Simulation summary

According to r2SCAN meta-GGA, substitutional Ru on the Zr site in amorphous Ni<sub>50</sub>Zr<sub>50</sub> (site-averaged) (remark: not checked against measurements; a learned potential made the glass; only 2 sites gave a value) has a substitution energy (against bulk Ru and bulk Zr) of 0.06 eV. According to a collision-limit estimate on ωB97M-V//PBE0-D3(BJ) with Lindemann falloff, the gas-phase reaction SiI3OCH3 → SiI2OCH3 + I (remark: not checked against measurements) has a log10 of an upper bound on the rate constant in s⁻¹ (300 °C, in 100 Pa of N2) of -8.9. According to r2SCAN meta-GGA, an O atom (neighbours Ga at 1.92 Å (which has 5 O), Zn at 1.95 Å (4 O), Zn at 2.02 Å (4 O), Zn at 2.15 Å (5 O)) in amorphous gallium zinc oxide with an atomic Ga:Zn ratio of 1:5 (pristine structure from quench run 1) (remark: not checked against measurements; a learned potential made the glass) has an initial-state O 1s binding-energy shift (relative to its element's mean in the defect-free film) of 0.26 eV. According to r2SCAN+rVV10, the ligand transfer F* + Al(CH3)3 → CH3* + AlF(CH3)2, which hands CH3 to a top Zr atom (originally bonded to 6 F) on β-ZrF4(100) (1.54 nm² cell) has a length of the new C-Zr bond in the product of 2.17 Å. At the HSE06 hybrid DFT level, an O self-interstitial in cubic Y<sub>2</sub>O<sub>3</sub> (space group Ia-3) (most stable configuration of each charge state) (remark: the supercell may bias an open shell's anisotropy; not checked against measurements) shows a transition level above the valence band top at a hydrostatic volume change of -1.5% (+1/0) of 0.782 eV, a transition level above the valence band top at a hydrostatic volume change of +1.5% (+1/0) of 0.819 eV, a transition level above the valence band top at -2% biaxial strain in the (001) plane in the most favourable orientation (+1/0) of 0.773 eV, a transition level above the valence band top at +2% biaxial strain in the (001) plane in the most favourable orientation (+1/0) of 0.756 eV, a transition level above the valence band top at -1% strain under uniaxial stress along [110] in the most favourable orientation (+1/0) of 0.781 eV and a transition level above the valence band top at +1% strain under uniaxial stress along [110] in the most favourable orientation (+1/0) of 0.793 eV. At the HSE06 hybrid DFT level, a Si-site vacancy in 3C-SiC (space group F-43m) (3C structure, Q = -1, electron spin 3/2, defect symmetry roughly Td (-43m)) shows a net spin on all the C atoms of 2.87 electrons and a net spin on all the Si atoms of 0.13 electrons. According to r2SCAN+rVV10, the reaction N-H* + MoCp2H2 → N-MoH(C5H5)2* + H2 (MoCp2H2 = bis(cyclopentadienyl)dihydridomolybdenum) on a-Si<sub>3</sub>N<sub>4</sub> with an areal density of 4.3 per nm² for NH<sub>2</sub> and 4.3 per nm² for NH (simulation cell cross-section 1.16 nm²) (remark: not checked against measurements; its edge-sharing tetrahedra may be unusually reactive; one patch of a glass that a learned potential made; the slab has a lower form) has a reaction energy (from the separated reactants to the adsorbed products) of 0.03 eV, a reaction energy (from the separated reactants to the separated products) of 0.14 eV, a reaction energy (from the separated reactants to the separated products, with the surface annealed) of -0.03 eV and a desorption energy of the gaseous product of 0.11 eV. According to LAK on r2SCAN geometries, an O atom (bonded to 2 In, 1 Ga and 1 Zn; 3.11 Å from the defect) at interstitial H (charge -1; as H on metal; nearest metals In at 1.7 Å, Ga at 2.9 Å, In at 2.9 Å, Ga at 3.4 Å and Ga at 3.5 Å) in low-density amorphous InGaZnO<sub>4</sub> (5.53 g/cm³) (remark: such values missed their lab check; a learned potential made the glass; usually not the lowest form at this charge; includes a lasting rearrangement of the glass) has a quadrupole coupling C_Q of ¹⁷O of -3.53 MHz. According to CCSD(T)//ωB97X-D3(BJ), the gas-phase dissociative ionization e⁻ + TeMe(NCO) → Te(NCO) + CH3⁺ + 2 e⁻ (remark: not checked against measurements) has a thermochemical threshold energy at 0 K of 12.04 eV. According to r2SCAN-D4/SMD//B3LYP-D4 with 12 explicit outer waters, the conversion of [Cu(H<sub>2</sub>O)<sub>6</sub>]²⁺ to [Cu(C<sub>3</sub>H<sub>4</sub>N<sub>2</sub>)(H<sub>2</sub>O)<sub>4</sub>]²⁺ in water with uptake of one C<sub>3</sub>H<sub>4</sub>N<sub>2</sub> and loss of 2 H<sub>2</sub>O (ligand, in any protonation state: imidazole) (remark: the same calculation in ωB97M-V/SMD missed its lab check; the method's mean absolute error on like measurements is 1.9 log units) has a log10 of the binding constant at 25 °C of 6.2. At the HSE06 on r2SCAN+rVV10 geometries level, an O-site vacancy defect within a 180° ferroelectric domain wall lying in the (21-30) plane of wurtzite ZnO (IDB* domain wall, kink-to-kink distance 2½ cells, step carried by the kinks already present, charge state q = 0, planar defect density of 1 per 89 Å² of wall) (remark: not checked against measurements) shows a barrier for the wall to step through the defect (easier direction) of 0.352 eV, a barrier for the wall to step through the defect (harder direction) of 0.353 eV, a highest overall climb for the wall to pass the defect (easier direction) of 0.594 eV, a highest overall climb for the wall to pass the defect (harder direction) of 0.596 eV and a barrier for the same area of wall without the defect of 0.486 eV. At the HSE06 ΔSCF on r2SCAN+rVV10 geometries level, a C atom (in a molecule with no bond to the surface; bonded to 3 H and N; one of 6 alike) of intact adsorbed ZrCp(NMe2)3 on amorphous SiO<sub>2</sub> surface at a coverage of 4.1 Si-CH<sub>3</sub> groups per nm² (coverage 0.69 × 10¹⁴ cm⁻²) (remark: not checked against measurements; one small patch, and a learned potential made the glass) shows a core-level C 1s binding-energy shift (relative to C bonded to 3 H and N in gaseous ZrCp(NMe2)3) of -0.83 eV.